crystal, system, theory, remark, anisotropic ¹⁰⁷Ag hyperfine constant b (A∥ = a + 2b) [MHz]
monoclinic Ga2O3, "Ga-site Ag (Ag_Ga), charge +1, spin 1/2, on the Ga site with 6 O at a mean 2.00 Å, about C1 symmetry, nucleus: Ag with 6 O at 1.98 to 2.22 Å, part of the defect, 2.15 Å from the atom with the most spin", r²SCAN on HSE06 geometries, "transition-metal guests' couplings missed their lab check; the orbital term is left out, and may be large", -21.0
AlN, "Al-site Ag (Ag_Al), charge +1, spin 3/2, about C3v symmetry, nucleus: Ag with 4 N at 2.12 to 2.13 Å, part of the defect and with the most spin", DD-PBE0 on HSE06 geometries, "transition-metal guests' couplings missed their lab check; the orbital term is left out, and may be large", 0.59
monoclinic HfO2, "Ag interstitial (Ag_i), charge +2, spin 1/2, about Ci symmetry, nucleus: Ag with 4 O at 2.07 Å and 2 Hf at 2.59 Å, part of the defect and with the most spin", DD-PBE0 on HSE06 geometries, "transition-metal guests' couplings missed their lab check; the orbital term is left out, and may be large", 29.5